At the DFT code and PySCF (periodic CASCI) level, Rb2NaGaF6:Cr³⁺ at 4 GPa shows an E(²E) of 1.948 eV, a ⁴T_2 absorption energy of 1.907 eV, a Stokes shift (4T2) of 0.381 eV and a luminescence photon energy ħω_em of 1.526 eV. At the embedded-cluster CASCI(3,5) on r2SCAN orbitals level, K2NaGaF6:Cr3+ (1.1 GPa) shows an E(²E) of 1.964 eV, a ⁴T_2 absorption energy of 1.829 eV and a luminescence photon energy ħω_em of 1.506 eV.